compound & symmetry & case & theory & remark & heat of solution of the dopant [eV] & heat of solution of the dopant at saturation [eV] & change of volume by one atom of the dopant [Å³] & binding energy of the dopant with a vacancy [eV] \\
\hline
CoIr16Si15 & Cm & dilute Co solute & r²SCAN & with the Co on Ir & -0.26 & 0.10 & -3.4 & -0.22 \\
Sc15MgC8 & P3m1 & dilute Mg solute & r²SCAN & - & 0.78 & 0.93 & -0.9 & 0.35 \\